DFT results

[transition-state theory on HSE06-D3(BJ)//r²SCAN+rVV10] OH-terminated a-MoO3 (4.1 OH/nm²) as a model for molybdenum native oxide, reaction O-H* + Mo(MeCp)(CO)2(NO) → O-Mo(CO)2(NO)* + MeCpH (Mo(MeCp)(CO)2(NO) = dicarbonyl(methylcyclopentadienyl)(nitrosyl)molybdenum), surface cell area 1.46 nm², p = 10 Pa (remark: r2SCAN+rVV10 missed its lab check on sticking probabilities; a higher saddle may lie on the way; a lower path may exist; a spin crossing wasn't calculated; one patch of a glass that a learned potential made; with estimated vibrations): log10[k(250 °C)/s⁻¹] for the adsorbed precursor state reacting = 0.8
[transition-state theory on r²SCAN+rVV10] amorphous HfO2 surface bearing 6.7 OH groups per nm², reaction [C6H5N]H* + Y(MeCp)3 → [C6H5N]Y(MeCp)2* + MeCpH (Y(MeCp)3 = tris(methylcyclopentadienyl)yttrium) at a full inhibitor layer of aniline (bound by aniline + OH* → C6H6N* + H2O; 4.2 per nm²), surface cell area 1.19 nm², p = 10 Pa (remark: not checked against measurements; from a constrained structure, not a true saddle; one patch of a glass that a learned potential made; the final products' energy is unknown; with estimated vibrations): lg(r_net / s⁻¹) per site, competing pathways excluded, T = 150 °C = -37.7, lg(r_net / s⁻¹) per site, competing pathways excluded, T = 250 °C = -31.1, lg(r_net / s⁻¹) per site, competing pathways excluded, T = 350 °C = -26.6
[transition-state theory on optB88-vdW//r²SCAN+rVV10] bare Ru(0001) surface, reaction [C8H17S]* + Ru(tmm)(CO)3 → [C8H17S]Ru(tmm)(CO)2* + CO (Ru(tmm)(CO)3 = tricarbonyl(trimethylenemethane)ruthenium) at a full inhibitor layer of 1-octanethiol (bound by OctSH → C8H17S* + ½ H2; 5.7 per nm²), surface cell area 1.57 nm², p = 10 Pa (remark: not checked against measurements; from a constrained structure, not a true saddle; with estimated vibrations): activation energy of the reaction from the adsorbed state, from the local Arrhenius slope at 250 °C = 3.85 eV, log10[k(250 °C)/s⁻¹] for the adsorbed precursor state reacting = -24.6, log10 of the reaction probability at 250 °C = -39.2
[transition-state theory on r²SCAN+rVV10] hexagonal-phase La2O3(0001) hydroxylated to 10.0 OH groups/nm², reaction Ru(tmm)(CO)3 → RuC7H6O3* (in which the surface's O-H bond parts; Ru(tmm)(CO)3 = tricarbonyl(trimethylenemethane)ruthenium) at a full inhibitor layer of butanethiol (bound by BuSH + OH* → C4H9S* + H2O; 5.8 per nm²), surface cell area 1.20 nm², p = 10 Pa (remark: not checked against measurements; from a constrained structure, not a true saddle; the final products' energy is unknown; the slab has a lower form; the surface has many forms, and lower ones may exist; with estimated vibrations): lg(r_net / s⁻¹) per site, competing pathways excluded, T = 150 °C = -64.1, lg(r_net / s⁻¹) per site, competing pathways excluded, T = 250 °C = -52.1, lg(r_net / s⁻¹) per site, competing pathways excluded, T = 350 °C = -43.9
[r²SCAN+rVV10] clean TiN (100) facet, reaction C8H17S* + H2 → OctSH + H* at a full inhibitor layer of 1-octanethiol (bound by OctSH → C8H17S* + ½ H2; 5.6 per nm²), 1.78 nm² surface unit cell (remark: this method missed its lab check on layers' densities and losses; a higher saddle may lie on the way): saddle-point energy relative to the isolated reactants = 1.07 eV, largest on-path barrier, referenced to a local minimum along the path = 0.56 eV
[transition-state theory on r²SCAN+rVV10 (no better than guessing on published processes)] bare Mo(110) compared with AlN(0001) terminated on its top Al atoms by NH2 (three sites in four) and NH3 (one site in four), initial uptake of bis(ethylbenzene)molybdenum with no inhibitor, p_precursor = 10 Pa (remark: this method missed its lab check on sticking probabilities; first steps on ideal surfaces, not a film's selectivity; this approach missed its lab check on selectivity; uptake on AlN is rough; uptake on Mo(110) may be too high): log10 of the Mo(110)/AlN uptake rate ratio at 150 °C = 17.8, log10 of the Mo(110)/AlN uptake rate ratio at 250 °C = 15.1, log10 of the Mo(110)/AlN uptake rate ratio at 350 °C = 13.3
[optB88-vdW//r²SCAN+rVV10] bare W(110) surface, tricarbonyl(cycloheptatriene)molybdenum adsorbed on a full inhibitor layer of pyridine (bound by pyridine → C5H4N* + ½ H2; 4.7 per nm²), 1.48 nm² surface unit cell (remark: not checked against measurements): molecular ΔE_ads (negative for binding) = -0.76 eV
[r²SCAN+rVV10] bare Ir(111) surface, reaction Ru(EtCp)2 → Ru(EtCp)* + EtCp* (Ru(EtCp)2 = bis(ethylcyclopentadienyl)ruthenium) at a full inhibitor layer of aniline (bound by aniline → aniline*; 1.3 per nm²), 1.59 nm² surface unit cell (remark: not checked against measurements; from a constrained structure, not a true saddle; the top may be a constrained point on the way into the layer): saddle-point energy relative to the isolated reactants = -0.61 eV, inhibitor-induced shift in transition-state energy (inhibited minus uninhibited surface, each at its best site) = 1.79 eV
[rev-vdW-DF2//r²SCAN+rVV10] model native oxide of W: a-WO3, 4.1 OH nm⁻², reaction Ru(tmm)(CO)3 → Ru(tmm)(CO)2* + CO (Ru(tmm)(CO)3 = tricarbonyl(trimethylenemethane)ruthenium) at a full inhibitor layer of 3-hexyne (bound by hexyne + H* → C6H11*; 2.7 per nm²), less one molecule per cell,, 1.46 nm² surface unit cell (remark: not checked against measurements; from a constrained structure, not a true saddle; one patch of a glass that a learned potential made): saddle-point energy relative to the isolated reactants = 1.52 eV, Ea from the adsorbed state = 2.11 eV, inhibitor-induced shift in transition-state energy (inhibited minus uninhibited surface, each at its best site) = 0.46 eV
[transition-state theory on optB88-vdW//r²SCAN+rVV10] (101)-oriented α-cristobalite SiO2 capped with 4.9 Cl atoms per nm² of surface, reaction MoCl5 → MoCl4* + Cl* (opening one of the surface's Si-O bonds), surface cell area 1.63 nm², p = 10 Pa (remark: r2SCAN+rVV10 missed its lab check on sticking probabilities; a lower path may exist; with estimated vibrations): log10[k(250 °C)/s⁻¹] for the adsorbed precursor state reacting = -19.1
[ωB97M-V//r²SCAN+rVV10] amorphous Si2N2O (1.7 NH2/nm², 3.4 OH/nm², 3.4 NH/nm²), reaction O-H* + Mo(PhEt)2 → O-Mo(PhEt)(PhEt·H)* (Mo(PhEt)2 = bis(ethylbenzene)molybdenum), 1.18 nm² surface unit cell (remark: r2SCAN+rVV10 missed its lab check on barriers; a higher saddle may lie on the way; a lower path may exist; an unconfirmed saddle; its edge-sharing tetrahedra may be unusually reactive; one patch of a glass that a learned potential made; the slab has a lower form): Ea from the adsorbed state = 1.78 eV, saddle-point energy relative to the isolated reactants = 0.68 eV
[rev-vdW-DF2//r²SCAN+rVV10] bare Cu(111), reaction HfCpCl3 → Hf(C5H5)Cl2* + Cl* (HfCpCl3 = trichloro(cyclopentadienyl)hafnium) at a full inhibitor layer of acetic acid (bound by AcOH → C2H3O2* + ½ H2; 6.7 per nm²), less one molecule per cell,, 1.48 nm² cell (remark: not checked against measurements; the inhibitors move aside, over an unknown barrier; the top may be a constrained point on the way into the layer): saddle-point energy relative to the isolated reactants = -0.52 eV, inhibitor-induced shift in transition-state energy (inhibited minus uninhibited surface, each at its best site) = 0.06 eV
[transition-state theory on rev-vdW-DF2//r²SCAN+rVV10] hydroxylated rutile SnO2(110) (4.7 terminal and 4.7 bridging OH per nm²), MoOCl4 adsorbed, 1.29 nm² surface unit cell (remark: not checked against measurements; a lower, reacted state exists; includes a surface proton's move; sensitive to the slab's thickness): Arrhenius activation energy for molecular desorption (250 °C) = 0.85 eV, common logarithm of k_des in s⁻¹ for the molecularly adsorbed species leaving intact at 150 °C = 7.2, common logarithm of k_des in s⁻¹ for the molecularly adsorbed species leaving intact at 250 °C = 9.2, common logarithm of k_des in s⁻¹ for the molecularly adsorbed species leaving intact at 350 °C = 10.5, common logarithm of k_des in s⁻¹ for the molecularly adsorbed species leaving intact at 450 °C = 11.4
[HSE06-D3(BJ)//r²SCAN+rVV10] a-Al2O3 with 7.2 F/nm², bis(ethylcyclopentadienyl)ruthenium adsorbed, 1.11 nm² surface unit cell (remark: not checked against measurements; one patch of a glass that a learned potential made; the slab has a lower form): molecular ΔE_ads (negative for binding) = -1.38 eV
[r²SCAN+rVV10] a-TiO2 (4.1 OH/nm²) bearing O-Mo(PhEt)(PhEt·H)* formed by O-H* + Mo(PhEt)2 → O-Mo(PhEt)(PhEt·H)*, reaction Mo(PhEt)(PhEt·H)* + H2 → MoH(PhEt)(PhEt·H)* + H* (with that H on an atom that held the fragment), 1.46 nm² surface unit cell (remark: one patch of a glass that a learned potential made; the precursor's own reaction is doubtful): dTS(H–O) of the bond formed in the reaction = 1.94 Å, dTS(Mo–H) of the bond formed in the reaction = 2.34 Å, H-H distance at the transition state, for a bond that the reaction breaks = 0.77 Å, lower bound on the saddle-point imaginary frequency = 384 cm-1
[r²SCAN+rVV10] amorphous Ta2O5 with 4.7 OH/nm² after Ru(chd)(CO)3 → Ru(chd)(CO)2* + CO, H2 adsorbed, 1.27 nm² surface unit cell (remark: one patch of a glass that a learned potential made; the precursor's own reaction is doubtful; the slab has a lower form): shortest hydrogen–tantalum distance, from the molecule to the surface = 3.42 Å, Q_Bader(adsorbate) = 0.00 e
[rev-vdW-DF2//r²SCAN+rVV10] GaN(0001) surface terminated by OH on three quarters of the top Ga and by H2O on the remaining quarter, reaction O-H* + MoO2Cl2 → O-MoOCl2(OH)*, 1.05 nm² surface unit cell (remark: r2SCAN+rVV10 missed its lab check on barriers; includes a rearrangement of the surface; other bonds change too; the polar slab has an unscreened field; the slab has a lower form): Ea from the adsorbed state = 0.67 eV
[transition-state theory on HSE06-D3(BJ)//r²SCAN+rVV10] β-Si3N4(0001) with 6.0 OH and 6.0 NH per nm², carrying the product of Ru(chd)(CO)3 → Ru(chd)(CO)2* + CO, H2 adsorbed, surface cell area 1.50 nm², p = 10 Pa (remark: not checked against measurements; the reference surface relaxed to a lower form; the slab has a lower form): log10 θeq of the intact molecule at 250 °C, neglecting reactions = -7.7
[transition-state theory on optB88-vdW//r²SCAN+rVV10] H-passivated Ge(100)-2×1 with each dimer atom bonded to one H, reaction Ge-H* + Ru(EtCp)2 → Ge-Ru(EtCp)* + EtCpH (Ru(EtCp)2 = bis(ethylcyclopentadienyl)ruthenium), surface cell area 1.28 nm², p = 10 Pa (remark: r2SCAN+rVV10 missed its lab check on sticking probabilities; a lower path may exist; with estimated vibrations): log10[k(250 °C)/s⁻¹] for the adsorbed precursor state reacting = -0.7
[transition-state theory on r²SCAN+rVV10] clean CoSi2(111) terminated by a Si-Co-Si trilayer, reaction MoCl5 → MoCl4* + Cl*, surface cell area 1.10 nm², p = 10 Pa (remark: this method missed its lab check on sticking probabilities; a lower, reacted state exists): activation energy of the reaction from the adsorbed state, from the local Arrhenius slope at 250 °C = 0.12 eV, log10 of the pre-exponential factor for the reaction from the adsorbed state in s⁻¹ at 250 °C = 12.5, log10[k(250 °C)/s⁻¹] for the adsorbed precursor state reacting = 11.3, log10(k_rev/s⁻¹) at 250 °C = 9.7, log₁₀ of the forward reaction rate per surface site (s⁻¹) at 250 °C, back reaction ignored = 4.1
[transition-state theory on r²SCAN+rVV10] Si(100)-(2×1), with one NH2 and one H on each dimer, and every NH2 on the same side of the row, reaction N-H* + HfCl4 → N-HfCl3* + HCl, 1.18 nm² cell, gas at 10 Pa (remark: this method missed its lab check on sticking probabilities; with estimated vibrations): log10 of the pre-exponential factor for the reaction from the adsorbed state in s⁻¹ at 250 °C = 12.7, log10[k(250 °C)/s⁻¹] for the adsorbed precursor state reacting = 1.9
[r²SCAN+rVV10] disordered RuO2 layer on Ru(0001), with 3.8 OH per nm² (a model of ruthenium's native oxide), reaction C3H9OSi* + H* → C3H10OSi at a full inhibitor layer of (dimethylamino)trimethylsilane (bound by SiMe3(NMe2) + H* → SiC3H9* + C2H7N; 2.5 per nm²), 1.57 nm² cell (remark: its electronic state is in doubt; one patch of a glass that a learned potential made): dTS(H–O) of the bond formed in the reaction = 1.30 Å, O–H separation at the saddle point for the bond that breaks = 1.17 Å, shorter of the two scissile oxygen–ruthenium bond distances at the transition state = 2.05 Å, longer of the two scissile O–Ru bond lengths in the TS geometry = 3.83 Å, lower bound on the saddle-point imaginary frequency = 1036 cm-1, zero-point correction to the energy barrier (ΔZPE‡) = -0.16 eV
[r²SCAN+rVV10] Si0.5Ge0.5(100) surface in which each Si–Ge dimer has OH on Si and H on Ge, with the OH alternating between the two sides of the row, reaction Mo(CO)6 → Mo(CO)5* + CO, 1.22 nm² surface unit cell (remark: one random arrangement of the alloy): length of the new Mo-O bond in the product = 2.29 Å
[r²SCAN+rVV10] clean c-TaN(100), distorted, reaction Hf(NMe2)4 → C8H23HfN4* + H* (by C-H scission, on the surface's metal atoms; Hf(NMe2)4 = tetrakis(dimethylamido)hafnium) at a full inhibitor layer of bis(dimethylamino)dimethylsilane (bound by SiMe2(NMe2)2 → SiC4H12N* + C2H6N*; 1.3 per nm²), less one molecule per cell,, 1.54 nm² surface unit cell (remark: the ideal slab's distortion is peculiar to this cell): reacting C-H distance at the transition state = 1.40 Å, reacting H-Ta distance at the transition state = 4.23 Å, reacting C-Ta distance at the transition state = 3.45 Å